According to r²SCAN+rVV10, a surface O atom (bonded to Ga, and to Zr of the adsorbate; 0.4 Å below the adsorbate-free surface's top heavy atom) beside the adsorbed product of the step O-H* + O-Zr(NEtMe)3* → (O)2Zr(NEtMe)2* + HNEtMe (earlier: Zr(NEtMe)4 binds at O-H and loses NEtMe as HNEtMe) on amorphous InGaZnO4 bearing 6.9 OH groups per square nanometer (θ = 0.86 nm⁻²) (remark: one small patch, and a learned potential made the glass; the surface is metastable, as it has a lower form; the product may have lower forms) has a r(O-Ga) of 1.79 Å and an O(surface)-Zr(adsorbate) bond distance of 1.95 Å.